Computed values

## ZrCrN2 (P-6m2, no. 187)
DFT (PBEsol) results
net magnetization: 0.42 μB per atom

## Co (Fm-3m), (111) surface, 6.0 Å film
WC results
net magnetization: 1.71 μB per atom

## CsCl-type SiCo, (110) face, film thickness 9.8 Å
DFT (PBEsol) results
net magnetization: 0.21 μB per atom

## cobalt dichloride (CoCl2) (P-3m1, no. 164), 2D slab, 3 ML
HSEsol results
net magnetization: 1.00 μB per atom